First-principles data

Formula & Symmetry & Functional & Result \\
\hline
Sr$_3$MgTa$_2$O$_9$ & P$\bar{3}$m1, #164 & TASK & calculated bandgap energy 4.51 eV \\
BaLa$_4$Cu$_4$FeO$_{13}$ & P4/m, #83 & r2SCAN+U & shear modulus 60 GPa; Young's modulus E 158 GPa \\